{"formula": "pristine Au(111)", "case": "ordered monolayer of the phosphonic acid C11H25O3P (R-PO(OH)2 → RPO3H* + ½ H2, R = undecyl), 3.92 molecules/nm², 2 per cell", "xc": "BEEF-vdW on rev-vdW-DF2 geometries", "remark": "not checked against measurements; without the herringbone reconstruction", "reaction energy per molecule (from the uncoated surface and the gas, negative if favourable) [eV]": -0.67, "work function of the uncoated surface [eV]": 5.39}
{"formula": "MgCl2(10-14)", "case": "ligand transfer Cl* + HI → I* + HCl, which hands I to a top Mg atom (originally bonded to 5 Cl), 1.56 nm² cell", "xc": "r2SCAN+rVV10", "remark": "not checked against measurements; includes a rearrangement after desorption", "desorption energy of the gaseous product [eV]": -0.15}
{"formula": "cubic tantalum carbide", "case": "nearest-neighbor Au_Ta–Vac_Ta pair, at the energy minimum of the migration path", "xc": "r2SCAN", "remark": "a rival form or path lies close; not checked against measurements", "lowest principal value of the elastic dipole (positive if it expands the crystal) [eV]": 6.7, "middle principal value of the elastic dipole (positive if it expands the crystal) [eV]": 8.6, "highest principal value of the elastic dipole (positive if it expands the crystal) [eV]": 20.6}
{"formula": "B on C's site near the interface of SiO2 on the polar faces of 4H-SiC", "case": "3.8 Å into the 4H-SiC from interface 1, the Si face, (0001), of 4H-SiC against SiO2", "xc": "HSE06", "remark": "one site in one model; shallow levels aren't counted", "stable charge with the Fermi level at the VBM of 4H-SiC [e]": 1, "stable charge with the Fermi level at the CBM of 4H-SiC [e]": -1}
{"formula": "sapphire (aluminum oxide)", "case": "nearest-neighbor Ga_Al–Mg_Al pair, charge +1, spin 1, about C1 symmetry, nucleus: Al with 6 O at 1.82 to 1.99 Å, 6.59 Å from the atom with the most spin", "xc": "HSE06", "quadrupole coupling eQVzz/h of ²⁷Al [MHz]": -2.53, "field-gradient asymmetry η": 0.44, "net spin on the atom (in its Voronoi cell) [electrons]": -0.008, "net s spin on the atom (in its PAW sphere) [electrons]": -0.003, "net p spin on the atom (in its PAW sphere) [electrons]": -0.005, "net d spin on the atom (in its PAW sphere) [electrons]": -0.002}
{"formula": "the reaction N2H4* → NH2NH* + H* on Ru(10-15) precovered with 0.6 cymene per nm²", "case": "1.69 nm² cell, cymene: p-cymene", "xc": "RPBE//rev-vdW-DF2", "remark": "the search may have missed a lower arrangement of the layer; any barrier to entering the layer is left out", "energy of the transition state relative to the gas-phase reactant [eV]": -0.22}
{"formula": "reaction MoO2(acac)2(g) + H2(g) → Mo(s) + 6 CO(g) + 4 CH4(g)", "case": "acac: acetylacetonate", "xc": "ωB97M(2) with measured sublimation enthalpies", "remark": "the same calculation in ωB97M-V missed its lab check", "reaction enthalpy at 298 K [eV]": 2.99}
{"formula": "bare InP(110)", "case": "C atom (in C2H6N; bonded to 3 H and N; one of 2 alike) of the adsorbed product of the step Ti(NMe2)4 → Ti(NMe2)3* + NMe2*, coverage 0.68 per nm²", "xc": "r2SCAN ΔSCF on r2SCAN+rVV10 geometries", "remark": "its lab check passed, but had no case like this; the product may have lower forms", "core-level C 1s binding energy (from the vacuum level of the adsorbate-free surface, calibrated to one measured line) [eV]": 289.70}
{"formula": "polar Pca2₁ phase of Hf0.5Zr0.5O2 with 12.5 cat.% Ce", "case": "(111) film, 0% biaxial strain, Hf14Zr14Ce4O64 SQS cell, homogeneous polarization switching via Pbcm with O crossing the cation planes", "xc": "HSE06 on r2SCAN+rVV10 geometries", "remark": "not checked against measurements", "switching barrier [meV per formula unit]": 177.9}
{"formula": "amorphous phase of In-Ga-Zn-O with 10:1:1 cation stoichiometry", "case": "O atom (bonded to 2 In and 1 Ga; 3.52 Å from the defect) at interstitial H (charge -1; as a hydroxyl; nearest metals In at 2.5 Å, In at 2.7 Å, In at 2.8 Å, Ga at 2.8 Å and Ga at 2.9 Å)", "xc": "r2SCAN", "remark": "not checked against measurements; a learned potential made the glass; it may ionize in a larger cell; metals trap two of the electrons, and in HSE06 such forms are almost never as stable as charge +1; without the cell's charged background, about 0.2 eV higher per unit of positive charge; with the core hole its sign may differ", "initial-state O 1s binding-energy shift (relative to its element's mean in the defect-free film) [eV]": -0.68, "initial-state O 1s binding-energy shift (relative to the same atom without the defect) [eV]": -0.36}
{"formula": "amorphous phase of In-Ga-Zn-O with 2:1:3 cation stoichiometry", "case": "O atom (bonded to 2 In and 2 Zn; 3.68 Å from the defect) at an O vacancy holding one H (charge -1; as H on metal; the missing O was bonded to 2 In and 2 Zn; nearest metals Zn at 1.7 Å, In at 1.8 Å, Zn at 2.0 Å, In at 2.4 Å and In at 3.5 Å)", "xc": "r2SCAN", "remark": "not checked against measurements; a learned potential made the glass; it may ionize in a larger cell; metals trap two of the electrons, and in HSE06 such forms are almost never as stable as charge +1; without the cell's charged background, about 0.2 eV higher per unit of positive charge; with the core hole its sign may differ", "initial-state O 1s binding-energy shift (relative to its element's mean in the defect-free film) [eV]": -0.43, "initial-state O 1s binding-energy shift (relative to the same atom without the defect) [eV]": -0.32}
{"formula": "Al2O3 (amorphous) on MoS2 (monolayer)", "case": "O atom (bonded to 2 Al at 1.73 to 1.76 Å with an angle of 116°; 3.5 Å from the defect's centre; 1.7 Å into the amorphous Al2O3 from the interface) at an O dangling bond (backed by two Al) (charge +1; 0.1 Å into the amorphous Al2O3 from the interface) in a stack", "xc": "PBEsol ΔSCF on HSE06+D3(BJ) geometries", "remark": "atoms' shifts narrowly missed their lab check; one small model of the interface; includes a wider rearrangement of the stack; atoms move off their sites; the defect has rebonded away from its first site", "core-level O 1s binding-energy shift (relative to the mean line inside the amorphous Al2O3 without the defect) [eV]": -1.07, "initial-state part of the O 1s shift (relative to the mean line inside the amorphous Al2O3 without the defect) [eV]": -0.61, "final-state (screening) part of the O 1s shift (relative to the mean line inside the amorphous Al2O3 without the defect) [eV]": -0.46}
{"formula": "N migration (outward) at NbSi2(10-12) (Si termination)", "case": "4.9 N/nm² adlayer (5 per cell), initial state: weakest-bound atom at its most stable site up to 2.15 Å deep, final state: at its most stable surface site, others adsorbed throughout", "xc": "RPBE + harmonic transition-state theory on rescaled rev-vdW-DF2 geometries and vibrations", "remark": "not checked against measurements", "log10 of the rate constant in s⁻¹ (200 °C)": 7.9, "log10 of the rate constant in s⁻¹ (300 °C)": 8.8, "log10 of the rate constant in s⁻¹ (400 °C)": 9.5}
{"formula": "amorphous In-Ga oxide (In:Ga = 1:2)", "case": "O atom (bonded to 3 In and 1 Ga at 1.93 to 2.37 Å), defect-free, quenched sample 4", "xc": "r2SCAN with semicore states", "remark": "such values missed their lab check; a learned potential made the glass", "quadrupole coupling C_Q of ¹⁷O [MHz]": 2.55}
{"formula": "interstitial In in amorphous Zr2Al2O7", "case": "total charge +1, EF halfway between the band edges, sample mean over cells with the metal at each cell's lowest-energy site", "xc": "DD-PBE0 on r2SCAN geometries", "remark": "not checked against measurements; a learned potential made the glass", "solution energy (against a free In atom) [eV]": -0.95}
{"formula": "an N vacancy with added F near the interface of Si3N4 on the polar faces of GaN", "case": "1.4 Å into the GaN from interface 1, the Ga face, (0001), of GaN against Si3N4", "xc": "HSE06", "remark": "one site in one model; not checked against measurements", "binding energy (positive if bound) relative to interstitial F 4.9 Å into the GaN (Fermi level at the VBM of GaN) [eV]": 4.77, "binding energy (positive if bound) relative to interstitial F 4.9 Å into the GaN (Fermi level at mid-gap of GaN) [eV]": 4.67}
{"formula": "H_i in a-In-Ga-Sn-O (In:Ga:Sn = 4:1:1)", "case": "155-atom supercell, sample 5", "xc": "r2SCAN + transition-state theory", "remark": "a learned potential made the glass; not checked against measurements", "ratio of the proton's diffusivity to the deuteron's (at 100 °C)": 3.4, "ratio of the proton's diffusivity to the deuteron's (at 200 °C)": 2.3, "ratio of the proton's diffusivity to the deuteron's (at 300 °C)": 1.9, "ratio of the proton's diffusivity to the deuteron's (at 400 °C)": 1.7}
{"formula": "the reaction Hf(N(CH3)2)2(NH2)(Cp)* + H* → Hf(N(CH3)2)(NH2)(Cp)* + HN(CH3)2* on Hf/N-terminated HfN(100)", "xc": "RPBE//rev-vdW-DF2", "remark": "this method puts whole depositions too far uphill", "reaction energy (each species adsorbed separately) [eV]": -0.05}
{"formula": "rhombohedral YOF", "sg": "R-3m", "case": "interstitial Au", "xc": "DD-RSH-CAM", "remark": "the guest may have taken a host atom's site; this charge state isn't settled", "distance from the Au atom to its nearest neighbour, Y (charge -1) [Å]": 2.65}
{"formula": "Sn-substituted GaP (F-43m, Ga-site dopant fraction 6.25%, dopant concentration 1.5×10²¹ cm⁻³)", "case": "periodic dopants in the neutral charge state, lattice vectors of the r2SCAN-relaxed undoped host, spin-orbit effects omitted", "xc": "r2SCAN", "remark": "the same calculation in HSE06 missed its lab check", "calculated change in the band gap (undoped host with as many electrons in jellium) [eV]": -0.019}
{"formula": "Zn(C2H5)2 adsorbed on Rh(111) precovered with 15.9 Zn per nm²", "case": "1.01 nm² cell", "xc": "r2SCAN+rVV10//rev-vdW-DF2", "remark": "the same calculation in rev-vdW-DF2 missed its lab check on clean surfaces; the slab's lower magnetic state isn't used", "adsorption energy (negative if bound) [eV]": -0.71}
{"formula": "In-Zn-O in the amorphous phase (In:Zn at. ratio 1:3)", "case": "Zn atom (bonded to 4 O; 2.87 Å from the defect) (the higher in coupling of 2 such) at an O vacancy (charge +2; the missing O was bonded to 2 In and 2 Zn; nearest metals In at 2.4 Å, In at 2.5 Å, Zn at 2.5 Å, Zn at 2.9 Å and Zn at 2.9 Å)", "xc": "r2SCAN", "remark": "such values missed their lab check; a learned potential made the glass", "quadrupole coupling C_Q of ⁶⁷Zn [MHz]": 24.9, "field-gradient asymmetry η": 0.58}
{"formula": "Si(110), with one H on each top Si atom", "case": "etch step (*Si)(*SiH)2Si• + PF5(g) → (*Si)(*SiH)2SiF + PF4(g) (the dangling bond taking F from PF5), 1.25 nm² cell", "xc": "r2SCAN+rVV10", "remark": "its k-points omit Γ, so the gap may be too wide", "lowest unoccupied level of the slab (after the step, with any gaseous product gone, relative to vacuum) [eV]": -3.37}
{"formula": "an extra Ga atom in amorphous ZrO2", "case": "Fermi level at mid-gap", "xc": "HSE06 on r2SCAN geometries", "remark": "not checked against measurements; a learned potential made the glass", "most stable charge state [e]": 3}
{"formula": "bilayer of GaSe-type GaInTe2 (Te-In-Ga-Te from the bottom) on GaSe-type GaInTe2 (Te-Ga-In-Te from the bottom) in AbbA AccA stacking", "case": "anion positions in capital letters, lowest atomic plane first", "xc": "optB86b-vdW", "remark": "not checked against measurements; sensitive to the choice of valence shells", "energy relative to AbbA BaaB stacking [meV per unit cell]": 95.76, "interlayer spacing between the facing atomic planes [Å]": 4.084}
{"formula": "breaking of the Si-O bond in a cluster model of SiO2, Si(OH)F2-OSiH3, on reaction with OH⁻ in the aqueous phase", "case": "6 additional explicit water molecules, 1 M etchant, associative pathway, not the lowest path found", "xc": "ωB97M-V/SMD//B3LYP-D4", "remark": "this method missed its lab check", "Gibbs energy barrier at 25 °C (largest rise from the reactants or any minimum reached first) [kJ/mol]": 65.3}
{"formula": "polar orthorhombic (Pca21) HfO2 with La on 6.25% of the cation sites and compensating vacancies on 1.56% of the O sites", "case": "clamped to the polar phase's (001) plane at +3% biaxial strain, in its own lowest orientation, one quasi-random Hf30La2O63 cell", "xc": "PBEsol", "remark": "not checked against measurements", "shortest edge of the pseudocubic cell [Å]": 4.962, "middle edge of the pseudocubic cell [Å]": 5.195, "longest edge of the pseudocubic cell [Å]": 5.417}
{"formula": "Pca2₁ ZrO2 with 3.12% Y on cation sites and 1.56% Cl on anion sites", "case": "zero stress, one Zr31YO63Cl special quasirandom structure (SQS)", "xc": "r2SCAN+rVV10", "mean static permittivity (at fixed strain)": 25.1, "static permittivity along the long axis a (at fixed strain)": 21.6, "static permittivity along b (at fixed strain)": 26.9, "static permittivity along the polar axis c (at fixed strain)": 26.9}
{"formula": "InGaZnO4 (R3m) with Sc on 6.25% of the Zn sites (7.7×10²⁰ cm⁻³)", "case": "crystal with Ga and Zn in separate layers, periodic array of neutral dopants, at the undoped r2SCAN lattice, no spin-orbit coupling", "xc": "r2SCAN", "remark": "the same calculation in HSE06 missed its lab check", "optical effective mass along c (undoped host with as many electrons in rigid bands) [m_e]": 0.395, "optical effective mass perpendicular to c (undoped host with as many electrons in rigid bands) [m_e]": 0.389}
{"formula": "amorphous SiO2 on amorphous InGaZnO4", "case": "O atom (bonded to 1 H at 0.97 Å, 1 Si at 1.67 Å and 1 Zn at 2.05 Å; bonded to the added H; at the interface) at interstitial H (charge +1; 0.6 Å into the amorphous SiO2 from the interface) in a stack", "xc": "r2SCAN ΔSCF on HSE06 geometries", "remark": "atoms' shifts narrowly missed their lab check; one small model of the interface", "core-level O 1s binding-energy shift (relative to the same atom without the defect) [eV]": 3.60}
{"formula": "hexagonal SiC (4H, P6₃mc) containing 7.6×10²⁰ Tl atoms/cm³ in place of 1.56% of the Si atoms", "case": "dopants: neutral and periodic, site: hexagonal, neighbors: 4 C, lattice: undoped r2SCAN, site symmetry: 3m, SOC: off", "xc": "LAK on r2SCAN geometries", "remark": "not checked against measurements; another form is close in energy, and other methods may prefer it", "magnetic moment per dopant [μB]": 0.98, "magnetic moment on Tl [μB]": 0.07, "magnetic moment on Tl's neighbors [μB]": 0.28}
{"formula": "HfSiO4", "sg": "I41/amd", "case": "Al on Si's site next to B on Si's site, in its lowest form at each charge", "xc": "DD-r2SCAN", "remark": "the supercell may bias an open shell's anisotropy; not checked against measurements", "slope of the formation energy with tensile biaxial strain in the (001) plane (charge -1, Fermi level at the valence band top) [meV/%]": 13, "slope of the formation energy with tensile strain under uniaxial stress along [100] (charge -1, Fermi level at the valence band top, minimum over orientations) [meV/%]": -31, "slope of the formation energy with tensile strain under uniaxial stress along [100] (charge -1, Fermi level at the valence band top, maximum over orientations) [meV/%]": 44}